DFT results

Task: estimate the HSE06-D3(BJ)//r2SCAN+rVV10 result for the etch reaction FeF3(s) + 2 CH4(g) → FeF(CH3)2(g) + 2 HF(g) of FeF3 in its bulk form [R-3c] (remark: only r2SCAN+rVV10 has a lab check's verdict).
Answer: overall reaction energy per removed atom 5.07 eV

Q: What does HSE06-D3(BJ)//r2SCAN+rVV10 give for the etch reaction CuBr(s) + NH3(g) → CuBr(NH3)(g) of CuBr in its bulk form [F-43m] (remark: only r2SCAN+rVV10 has a lab check's verdict)?
A: The overall reaction energy per removed atom is 0.82 eV.

Q: What does ωB97M-V//r2SCAN+rVV10 give for the reaction Hf* + 4 F* + 2 NH3(g) → Hf vacancy + HfF4(NH3)2(g) at a top Hf atom (originally bonded to 6 F; already out on the surface, 6.3 Å from its lattice site) on F-covered monoclinic HfO2(-111), 18.3 F atoms/nm² (restructured surface, 1.31 nm² supercell) (remark: not checked against measurements; the surface has many rebuilt forms, and lower ones may exist; the surface is metastable, as it has a lower form)?
A: The overall reaction energy per removed atom is 0.56 eV.

Task: estimate the RPBE//r2SCAN+rVV10 result for the etch reaction CdF2(s) + 2 H(Me2amd)(g) → Cd(Me2amd)2(g) + 2 HF(g) (Me2amd = N,N'-dimethylacetamidinate) of CdF2 in its bulk form [Fm-3m] (remark: only r2SCAN+rVV10 has a lab check's verdict).
Answer: overall reaction energy per removed atom 1.79 eV

Q: What does RPBE//r2SCAN+rVV10 give for the reaction Mn* + 2 Cl* + 2 H2(g) → Mn vacancy + MnH2(g) + 2 HCl(g) at a top Mn atom (originally bonded to 5 Cl) on MnCl2 (10-14) surface (A = 1.58 nm² per surface cell) (remark: r2SCAN+rVV10 missed its lab check on which materials etch)?
A: The overall reaction energy per removed atom is 4.58 eV.

Q: What does r2SCAN+rVV10 give for the reaction Al* + 3 F* + Zn(C2H5)2(g) → Al vacancy + AlF2(C2H5)(g) + ZnF(C2H5)(g) at a top Al atom (originally bonded to 6 F) on α-AlF3(01-12) at its sixfold site (1.92 nm² cell) (remark: this method missed its lab check on which materials etch)?
A: The overall reaction energy per removed atom is 6.31 eV.

Q: What does ωB97M-V//r2SCAN+rVV10 give for the reaction Sn* + 4 F* + N2H4(g) → Sn vacancy + SnF4(N2H4)(g) at a top Sn atom (originally bonded to 6 F) on SnF4(001) (1.65 nm² cell) (remark: not checked against measurements)?
A: The overall reaction energy per removed atom is 2.96 eV.

Q: What does RPBE//r2SCAN+rVV10 give for the etch reaction SrF2(s) + 2 HCOOH(g) → Sr(HCOO)2(g) + 2 HF(g) of SrF2 in its bulk form [Fm-3m] (remark: only r2SCAN+rVV10 has a lab check's verdict)?
A: The overall reaction energy per removed atom is 2.77 eV.

Task: estimate the rev-vdW-DF2//r2SCAN+rVV10 result for the etch reaction GaF3(s) + THF(g) → GaF3(THF)(g) of bulk GaF3 [R-3c] (remark: only r2SCAN+rVV10 has a lab check's verdict).
Answer: overall reaction energy per removed atom 0.92 eV

Task: estimate the RPBE//r2SCAN+rVV10 result for the reaction Ca* + 2 F* + HNMe2(g) → Ca vacancy + CaF(NMe2)(g) + HF(g) at a top Ca atom (originally bonded to 7 F) on CaF2 (111) surface (A = 1.52 nm² per surface cell) (remark: r2SCAN+rVV10 missed its lab check on which materials etch).
Answer: overall reaction energy per removed atom 6.41 eV

Q: What does ωB97M-V//r2SCAN+rVV10 give for the reaction Zr* + 4 F* + 4 NH3(g) → Zr(NH2)4(g) + 4 HF(g) at the added Zr atom (originally bonded to 6 F) on β-ZrF4(100) with one extra ZrF4 unit (A = 1.54 nm² per surface cell) (remark: r2SCAN+rVV10 missed its lab check on which materials etch)?
A: The overall reaction energy per removed atom is 7.16 eV.

Q: What does ωB97M-V//r2SCAN+rVV10 give for the etch reaction MgF2(s) + 2 CH3COOH(g) → Mg(CH3COO)2(g) + 2 HF(g) of bulk MgF2 [P42/mnm] (remark: only r2SCAN+rVV10 has a lab check's verdict)?
A: The overall reaction energy per removed atom is 3.29 eV.